Within HSE06 on r2SCAN geometries, an O atom (bonded to 1 In, 1 Ga and 2 Zn; 3.93 Å from the defect) at interstitial H (charge +1; as a hydroxyl; nearest metals Ga at 2.5 Å, Zn at 2.5 Å, Zn at 2.7 Å, Ga at 2.7 Å and Ga at 2.8 Å) in InGaZnO4 in the amorphous phase (remark: such values missed their lab check; a learned potential made the glass; includes a lasting rearrangement of the glass) is found to have an oxygen-17 quadrupolar coupling C_Q of -3.23 MHz.